Simulation summary

The reaction H* + H* → H2(g) (recombinative desorption) at the two atoms of one dimer (Si-H and Si-H) on H-covered 3C-SiC(001) 2×1 surface (surface cell area 1.52 nm²) was studied in transition-state theory on rev-vdW-DF2//r2SCAN+rVV10 (remark: r2SCAN+rVV10 missed its lab check on barriers; a higher saddle may lie on the way; other bonds change too), where its log10 k (k in s⁻¹) at 1100 °C equals 1.8, its log10 k (k in s⁻¹) at 1350 °C equals 3.7 and its log10 k (k in s⁻¹) at 1600 °C equals 5.1. Within rev-vdW-DF2, the band of the bend of OH bonded to Si (the 2nd highest in wavenumber of 3 such; one mode per cell) at the reacting site after the step O-H* + O-MoOCl3* → (O)2MoOCl2* + HCl (earlier: MoOCl4 binds at O-H and loses Cl as HCl) on a-SiO₂ (4.1 OH/nm²) (1.5 nm² supercell) (remark: such values missed their lab check in r2SCAN+rVV10; one small patch, and a learned potential made the glass; the product may have lower forms) is found to have a ν̃_harm of 908 cm^-1.